Calculated properties

r²SCAN+rVV10 gives the reaction HfCp(NMe2)3 → C11H22HfN3* + H* (by C-H scission; HfCp(NMe2)3 = (cyclopentadienyl)tris(dimethylamido)hafnium) at a full inhibitor layer of hexafluoroacetylacetone (enol) (bound by Hhfac → C5HO2F6* + ½ H2; 2.5 per nm²) on clean Ru(0001) surface (surface cell area 1.57 nm²) (remark: not checked against measurements; a product has no bond to the surface, and might desorb; the inhibitors move aside, over an unknown barrier) a reaction energy (from the separated reactants to the adsorbed products) of -1.17 eV.

rev-vdW-DF2 predicts that H transfer from adsorbed CH3OH to adsorbed acac, giving Hacac* + CH3O*, on Rh(111) (Hacac: acetylacetone (enol), acac: acetylacetonate) (remark: not checked against measurements) has a reaction energy (each species adsorbed separately) of -0.09 eV.

RPBE//rev-vdW-DF2 gives Al(N(CH3)2)F* decomposition to AlF* and N(CH3)2* on the Al termination of Al3Ti(110) (remark: this method puts whole depositions too far uphill) a reaction energy (each species adsorbed separately) of 0.40 eV.

optB88-vdW//rev-vdW-DF2 gives the elementary step BF3* + * → BF2* + F* on Ir(111) (remark: not checked against measurements) a reaction energy (each species adsorbed separately) of 0.83 eV.